Calculated properties

ScIrSn (P-62m, #189) | r2SCAN+D3(BJ) | DOS near E_F (about ±0.2 eV) 0.491 states/eV per atom
Ba2IrPdIn4(0 1 0) surface (Amm2, #38), 4.5 Å film | HSE | DOS near E_F (about ±0.2 eV) 0.376 states/eV per atom
Co2NiAl5 (I4mm, #107) | GGA-PBEsol | DOS near E_F (about ±0.2 eV) 0.549 states/eV per atom | G_VRH 49.37 GPa | Hill-averaged Young's modulus 133.1 GPa | c11 266.1 GPa | c12 59.20 GPa | c13 142.0 GPa
ordered CaGa1.5Al0.5, film with its surfaces parallel to the (010) planes, about 9 Å thick (on the ordered crystal's own axes) | GGA-PBEsol | DOS near E_F (about ±0.2 eV) 0.527 states/eV per atom